Simulation summary

At the G0W0@HSE06 level, Ba2GaSnN (P21/m) (start: HSE06) shows a lowest direct QP gap from one-shot GW starting from HSE06 of 0.83 eV and an excess of the smallest direct quasiparticle bandgap over the fundamental one in one-shot GW from HSE06 of 0.54 eV.

At the G0W0@HSE06 level, Sb2Te2S (R-3m, rhombohedral) (start: HSE06) shows a lowest direct QP gap from one-shot GW starting from HSE06 of 0.22 eV and an excess of the smallest direct quasiparticle bandgap over the fundamental one in one-shot GW from HSE06 of 0.00 eV.

At the G0W0@HSE06 level, Ag2InGaS4 (I-4, tetragonal) (start: HSE06) shows a lowest direct QP gap from one-shot GW starting from HSE06 of 2.20 eV and an excess of the smallest direct quasiparticle bandgap over the fundamental one in one-shot GW from HSE06 of 0.00 eV.

According to G0W0@HSE06, CdIn4As4Se (R3m) (start: HSE06) has a lowest direct QP gap from one-shot GW starting from HSE06 of 0.51 eV and an excess of the smallest direct quasiparticle bandgap over the fundamental one in one-shot GW from HSE06 of 0.00 eV.

At the G0W0@HSE06 level, PtSe (P42/mmc, tetragonal) (start: HSE06) shows a lowest direct QP gap from one-shot GW starting from HSE06 of 1.37 eV and an excess of the smallest direct quasiparticle bandgap over the fundamental one in one-shot GW from HSE06 of 0.26 eV.